Calculated properties

When Sn3Si3N8 (space group Pm) (-1.2% biaxial strain in the (010) plane) is calculated with r2SCAN, the volume is 13.0 Å³ per atom. When GaAl2P2N (space group P3m1) is calculated with HSE06, the theoretical smallest direct gap is 0.515 eV. When ordered Ga0.875Al0.125P0.375As0.625 (space group No. 8) ((001) biaxial strain, ε = +1.6%) is calculated with PBEsol, the longest distance from As to its first shell of neighbours is 2.484 Å and the strain normal to the (001) plane is -1.214 %. When InGa5Al2Te8 (space group P3m1) is calculated with PBE+D3(BJ), the formation energy is -0.29 eV per atom.